Crystal  Symmetry  Functional  Result
Sn3Rh4La2Ca  P-4m2, tetragonal  r²SCAN  states at Fermi level with spin-orbit coupling 0.66 per eV per atom
MoScMg2O6  P1, triclinic  HSE  computed band gap 1.93 eV
C5H9NO  P2_1/c, monoclinic  r2SCAN + spin-orbit coupling  valence spin splitting 0.00 meV; valence spin splitting coefficient α 0.00 eV Å; conduction spin splitting 0.00 meV; conduction spin splitting coefficient α 0.00 eV Å
C11b PdZr2  -  r²SCAN  reflectance (450 nm) 60 %; reflectance (550 nm) 61 %; reflectance (633 nm) 63 %; reflectance (650 nm) 64 %